Relaxed structures from a DFT study of a free-standing (110) film of 8 cation layers cut from polar orthorhombic (Pca21) HfO2; polar axis c, with 3 × (O replaced by NH) on each face per 36 Å² cell

They can include metastable forms, forms that only their symmetry keeps from distorting, and reference structures, such as a clean host or a free molecule. Many lattices were held, and may come from another functional. Learned potentials proposed many of the starting structures, and made any amorphous part.

A film (6 H, 16 Hf, 6 N and 26 O atoms), relaxed in r2SCAN+rVV10:
54
Lattice="5.0381 0 0 0 7.2419 0 0 0 31.3" pbc="T T F"
H 2.263 3.362 7.02
H 1.086 2.237 7.16
N 1.617 2.93 7.671
H 4.198 5.275 8.511
N 4.892 5.286 9.25
Hf 1.194 3.592 9.582
O 0.24 1.64 9.817
O 2.295 5.37 9.765
Hf 0.983 6.962 9.962
O 2.878 3.092 10.638
Hf 3.736 5.155 11.161
O 2.473 0.145 11.371
Hf 3.941 1.602 11.48
O 0.268 3.788 11.567
N 4.977 6.811 11.614
O 2.933 4.751 13.007
O 0.098 1.752 13.103
O 2.602 1.956 13.222
Hf 1.311 0.043 13.255
Hf 1.258 3.577 13.422
O 0.544 5.484 13.917
O 3.098 7.007 14.371
Hf 3.801 1.699 14.915
Hf 3.788 5.208 14.988
O 0.008 3.368 15.133
O 0.571 0.603 15.203
O 2.525 3.535 15.255
O 3.081 1.199 16.719
O 0.01 5.494 16.666
O 2.537 5.667 16.784
Hf 1.275 3.821 16.937
Hf 1.284 0.098 17.001
O 0.575 2.032 17.558
O 3.069 3.553 18.016
Hf 3.803 5.457 18.488
Hf 3.802 1.753 18.68
O 0.049 7.112 18.67
O 2.599 0.025 18.824
O 0.457 4.29 18.911
Hf 1.373 0.271 20.408
N 2.483 2.188 20.377
O 2.854 5.2 20.359
O 4.977 1.72 20.536
Hf 1.242 3.838 20.769
O 0.341 5.893 21.125
O 2.5 0.096 22.095
Hf 3.58 2.021 22.072
O 4.846 3.681 22.189
Hf 3.728 5.562 22.183
N 2.464 3.828 22.735
N 4.623 0.172 23.35
H 1.663 3.831 23.362
H 0.594 0.155 23.501
H 4.215 0.297 24.28

A film (6 H, 16 Hf, 6 N and 26 O atoms), relaxed in r2SCAN+rVV10:
54
Lattice="5.0381 0 0 0 7.2419 0 0 0 30.9" pbc="T T F"
H 1.909 1.195 6.978
H 2.785 7.051 7.048
N 2.128 0.394 7.555
H 4.505 1.654 8.377
O 4.915 5.238 8.956
O 2.337 5.228 9.053
N 0.106 1.691 9.182
Hf 1.152 6.904 9.252
Hf 1.067 3.622 9.403
O 2.805 3.105 10.264
Hf 3.626 5.29 10.636
N 2.472 7.175 10.843
Hf 3.813 1.475 10.969
O 4.981 6.843 11.082
O 0.304 3.954 11.165
O 0.085 1.733 12.526
O 2.989 4.695 12.512
Hf 1.331 0.026 12.706
O 2.581 1.906 12.738
Hf 1.292 3.552 12.964
O 0.569 5.49 13.402
O 3.118 6.989 13.847
Hf 3.827 1.672 14.408
Hf 3.811 5.198 14.459
O 0.027 3.356 14.63
O 0.6 0.623 14.694
O 2.546 3.521 14.758
O 0.026 5.503 16.141
O 3.118 1.16 16.206
O 2.546 5.668 16.268
Hf 1.292 3.826 16.44
Hf 1.308 0.11 16.491
O 0.597 2.035 17.051
O 3.088 3.534 17.495
Hf 3.81 5.473 17.935
Hf 3.848 1.756 18.193
O 0.061 7.119 18.16
O 2.603 0.049 18.375
O 0.47 4.329 18.387
O 2.823 5.068 19.733
O 2.46 2.181 19.817
Hf 1.291 0.307 19.93
N 4.989 1.85 20.057
Hf 1.106 3.734 20.263
O 0.285 5.92 20.634
Hf 3.585 5.402 21.495
Hf 3.669 2.122 21.649
N 2.626 0.091 21.715
O 4.855 3.797 21.847
O 2.394 3.788 21.943
H 1.989 0.126 22.522
N 4.64 1.392 23.348
H 4.423 0.588 23.922
H 0.257 1.976 23.856

A film (6 H, 16 Hf, 6 N and 26 O atoms), relaxed in r2SCAN+rVV10:
54
Lattice="5.0381 0 0 0 7.2419 0 0 0 31.4" pbc="T T F"
H 2.339 3.325 7.008
H 1.14 2.22 7.113
N 1.664 2.908 7.638
H 4.211 5.265 8.47
N 4.909 5.272 9.205
Hf 1.212 3.579 9.54
O 2.31 5.361 9.724
O 0.252 1.63 9.775
Hf 0.997 6.952 9.919
O 2.893 3.083 10.599
Hf 3.752 5.142 11.118
O 2.483 0.138 11.33
Hf 3.954 1.591 11.44
O 0.283 3.777 11.525
N 4.99 6.802 11.57
O 2.948 4.738 12.963
O 0.109 1.742 13.064
Hf 1.324 0.036 13.213
O 2.615 1.948 13.184
Hf 1.271 3.565 13.382
O 0.559 5.475 13.872
O 3.118 6.999 14.317
Hf 3.813 1.689 14.88
Hf 3.799 5.199 14.934
O 0.017 3.363 15.091
O 0.594 0.601 15.165
O 2.534 3.527 15.216
O 0.013 5.502 16.613
O 3.104 1.162 16.678
O 2.535 5.668 16.738
Hf 1.281 3.824 16.896
Hf 1.299 0.109 16.97
O 0.581 2.035 17.512
O 3.074 3.533 17.963
Hf 3.799 5.469 18.407
O 0.049 7.118 18.633
Hf 3.836 1.757 18.663
O 2.592 0.047 18.848
O 0.457 4.326 18.856
O 2.812 5.065 20.204
O 2.449 2.18 20.287
Hf 1.279 0.307 20.403
N 4.977 1.849 20.528
Hf 1.093 3.733 20.732
O 0.274 5.918 21.106
Hf 3.574 5.4 21.967
Hf 3.657 2.121 22.119
N 2.615 0.09 22.188
O 4.843 3.796 22.318
O 2.382 3.786 22.415
H 1.978 0.126 22.995
N 4.632 1.39 23.816
H 0.25 1.975 24.323
H 4.416 0.587 24.392
